DFT results

Compound & Space group & System & Functional & Remark & Result & measured \\
\hline
ordered In$_{0.5}$Ga$_{0.5}$P & Pmn2$_{1}$, orthorhombic & Pm order with 50% unlike pairs & LDA & doubtful: it includes the strain energy of another functional's geometry & energy relative to the ordered P3m1 structure -11.64 meV per atom & - \\
InGa$_{5}$Sc$_{2}$N$_{8}$ & P-42m, tetragonal & +1% uniaxial strain along [001] & PBEsol & - & energy difference ΔE with respect to the unstrained lattice 0.450 meV per atom; σ$_{uniaxial}$ (tensile > 0) 1.239 GPa & - \\
K3LiVO4 & C2/c & - & r2SCAN & - & total magnetic moment per atom 0.11 Bohr magnetons per atom & - \\
TaMo$_{5}$ & P2/m, monoclinic & - & PW91 & - & V/N 16.2 Å3/atom & - \\
MgHgBr4 & P-4m2 & - & r2SCAN+D3(BJ) & doubtful: it includes the strain energy of another functional's geometry & ΔE$_{f}$ -1.27 eV per atom & - \\
YSc2N3 & P-3m1 & +1% biaxial strain in the (0001) plane & PBEsol & - & D(E) averaged from about 0.4 eV below to about 0.4 eV above E$_{F}$ 0.041 states/eV per atom; energy difference ΔE with respect to the unstrained lattice 3.140 meV per atom; average in-plane stress (tensile positive) 4.236 GPa & - \\
Hf$_{6}$CN$_{5}$ & C2/m, monoclinic & - & PET-OMAD-S (machine-learned potential) & - & ΔE$_{f}$ -1.82 eV per atom & - \\
rock salt PbSe & - & -3% uniaxial strain along [111] & LDA & - & energy difference ΔE with respect to the unstrained lattice 3.493 meV per atom; σ$_{uniaxial}$ (tensile > 0) -1.432 GPa & - \\
La$_{3}$Pt$_{2}$ & R-3, rhombohedral & on the lattice of La3Rh2 & PBEsol & - & D(E) averaged from about 0.4 eV below to about 0.4 eV above E$_{F}$ 0.909 states/eV per atom & - \\
CaAl$_{2}$ZrO$_{6}$ & R32, rhombohedral & - & PBE & - & V/N 10.1 Å3/atom & - \\
NaMnO$_{2}$ & P2/c, monoclinic & - & PBEsol & - & lattice constant a 2.833 Å; b 6.292 Å; cell length c 5.539 Å; ρ 4.293 g/cm³; mean nearest-neighbour distance 2.013 Å; β (conventional cell) 120.5 degrees & NaMnO2 (β, Pmmn): density 4.2 g/cm³ \\
PtNi$_{3}$Ge$_{2}$Si$_{2}$ & Pm, monoclinic & -0.5% biaxial strain in the (001) plane & PET-OMat-S (machine-learned potential) & - & V/N 13.7 Å3/atom & - \\
AlTaSe$_{4}$ & P-6m2, hexagonal & at 0.5 GPa & PBE+D3(BJ) & doubtful & D(E) averaged from about 0.4 eV below to about 0.4 eV above E$_{F}$ 0.679 states/eV per atom & - \\
TiWO5 & Pm & - & PBE & - & ρ 5.580 g/cm³; mean nearest-neighbour distance 1.886 Å; lattice constant a 3.816 Å; b 3.783 Å; cell length c 6.697 Å; β (conventional cell) 106.4 degrees & - \\
Ga$_{2}$AlP$_{2}$As & P3m1, trigonal & at 2 GPa & GW (G₀W₀@PBE) & - & calculated band gap 2.04 eV & - \\
ScAlO3 & R3c & +3% biaxial strain in the (0001) plane, other dimensions held & rigid-ion Morse (force field) & - & energy difference ΔE with respect to the unstrained lattice 29.66 meV per atom; average in-plane stress (tensile positive) 14.59 GPa & - \\
CaCu2O2 & I41/amd & on the lattice of SrCu2O2 & SCAN & - & calculated direct gap E$_{g}$,dir 1.731 eV & - \\
CuCoSe$_{2}$ & P3m1, trigonal & - & PBE & not the ground state & total magnetic moment per atom 0.34 Bohr magnetons per atom & - \\
Si$_{3}$Ge$_{2}$Sn & Imm2, orthorhombic & +0.5% biaxial strain in the (001) plane & PBE & - & calculated band gap 0.18 eV & - \\
Pb$_{2}$O$_{3}$ & Cmcm, orthorhombic & - & rev-vdW-DF2 & - & ΔE$_{f}$ -1.13 eV per atom & Pb2O3 (P21/c): formation enthalpy -491.7 kJ/mol (298 K) \\
hcp Al & P6$_{3}$/mmc, hexagonal & -1% biaxial strain in the (0001) plane & PBEsol & - & lattice constant a 2.799 Å; cell length c 4.800 Å; ρ 2.751 g/cm³; mean nearest-neighbour distance 2.799 Å; shortest bond length from Al to its first coordination sphere 2.799 Å; longest Al–neighbour distance in the first coordination sphere 2.893 Å & unstrained Al (cubic, Fm-3m): density 2.7 g/cm³ (293 K) \\
MnCoC$_{2}$O$_{6}$ & R-3, rhombohedral & -0.75% biaxial strain in the (0001) plane & PBE & - & V/N 9.9 Å3/atom & - \\
ZrTi$_{2}$NbSi$_{8}$ & Pm, monoclinic & -1% uniaxial strain along [100] & PBE & - & D(E) averaged from about 0.4 eV below to about 0.4 eV above E$_{F}$ 0.357 states/eV per atom; energy difference ΔE with respect to the unstrained lattice 0.910 meV per atom; σ$_{uniaxial}$ (tensile > 0) -1.983 GPa & - \\
HfTaTi2O8 & Pmmm & -1% biaxial strain in the (001) plane & PBEsol & - & D(E) averaged from about 0.4 eV below to about 0.4 eV above E$_{F}$ 0.416 states/eV per atom; spin polarisation near the Fermi level 19.87 %; maximum local spin moment 0.283 μ_B; energy difference ΔE with respect to the unstrained lattice 4.445 meV per atom; average in-plane stress (tensile positive) -6.049 GPa & - \\